Calculated properties

formula  space group  theory  mean density of states in a window of roughly ±0.2 eV centred on E_F [states/eV per atom]
CoIrHf₃Si₄ (cobalt iridium hafnium silicide)  Cm  DFT-LDA  0.535
CoPtSi2  P21  WC  0.392